First-principles data

CuBr₂⁻ (aq), linear, singlet | B3LYP-D4/C-PCM with 12 explicit outer waters | mean bond length from Cu to Br: 2.305 Å | number of hydrogen bonds donated to the outer waters: 0.00 | number of hydrogen bonds accepted from the outer waters: 5